Calculated properties

| formula | space group | case | theory | remark | isotropic hyperfine constant a of yttrium-89 [MHz] | anisotropic ⁸⁹Y hyperfine parameter b (A∥ = a + 2b) [MHz] |
|---|---|---|---|---|---|---|
| cubic Y2O3 | Ia-3 | Al on Y's site next to interstitial H, charge +2, spin 1/2, on the Y site with 6 O at a mean 2.28 Å, about C1 symmetry, nucleus: Y with 6 O at 2.19 to 2.41 Å, 2.32 Å from the atom with the most spin | r2SCAN on HSE06 geometries | the isotropic part lacks core polarization | 5.50 | 0.25 |